* NH4CsCl2 (I41/amd): r2SCAN meta-GGA Cl 3p electron count per atom (filled states) 5.8, band center ε_3p − E_VBM of occupied Cl states -0.40 eV
* Ta₂Nb₄C₃P₃ (C2/c, monoclinic): r2SCAN meta-GGA resistivity × MFP, worst axis 14.2 ×10⁻¹⁶ Ω m²
* CdGaBrCl4 (C2/m): r2SCAN+rVV10 shifted to the HSE06 gap long-wavelength refractive index 1.66, high-frequency relative permittivity 2.76, 589 nm refractive index 1.69, optical birefringence (λ → ∞) 0.064, birefringence at a wavelength of 589 nm 0.069, Abbe's number 33
* α-Ce (Fm3̄m, cubic): r2SCAN meta-GGA plasma energy ħω_p 4.69 eV, RMS Fermi velocity 3.74 ×10⁵ m/s, bulk resistivity × electron mean free path 9.46 ×10⁻¹⁶ Ω m²